First-principles data

According to r2SCAN+rVV10, LaIrAs (space group I4₁md, No. 109) has a net magnetic moment μ of 0.00 μB per atom.
According to r2SCAN meta-GGA, Rb₄PbU₃O₁₂ (space group Im-3m, No. 229) has a net magnetic moment μ of 0.00 μB per atom.
According to r2SCAN meta-GGA, Ti₃Cd₂C₂ (space group R-3m, No. 166) has a net magnetic moment μ of 0.00 μB per atom.
According to r2SCAN+rVV10, AgTi2TaS6 (space group P-31m) has a net magnetic moment μ of 0.00 μB per atom.